Calculated properties

Calculations on a substitutional gold impurity at the ruthenium site in LaRuSi2 (space group P2_1/m, #11) (1/8 substitution) with DFT-r2SCAN yield a unit-cell edge length a of 4.545 Å, a length of lattice vector b of 4.153 Å, a unit-cell edge length c of 8.376 Å, an average distance from the dopant site to its 5 nearest neighbors of 2.564 Å and a change in average atomic volume of 1.022 %.
Calculations on a substitutional sulfur impurity at the arsenic site (site 1 of 2) in In6P2As3Sb (space group Pmm2, #25) (1/6 substitution) with DFT-r2SCAN yield a unit-cell edge length a of 4.326 Å, a length of lattice vector b of 13.05 Å, a unit-cell edge length c of 6.106 Å, an average distance from the dopant site to its 4 nearest neighbors of 2.673 Å and a change in average atomic volume of 0.435 %.
Calculations on S substituting for O (next to 2 Cu) in Ca2CuO3 (space group Immm) (1 in 15) with DFT-r2SCAN yield a unit-cell edge length a of 3.353 Å, a length of lattice vector b of 3.910 Å, a unit-cell edge length c of 12.12 Å, an average distance from the dopant site to its 2 nearest neighbors of 2.161 Å and a change in average atomic volume of 6.484 %.
With DFT-r2SCAN, we obtain for Cl substituting for Se (site 2 of 2) in Pb3S2Se (space group Cm) (1 in 6) a unit-cell edge length a of 16.82 Å, a length of lattice vector b of 4.177 Å, a unit-cell edge length c of 10.49 Å, an average distance from the dopant site to its 6 nearest neighbors of 3.204 Å and a change in average atomic volume of -0.763 %.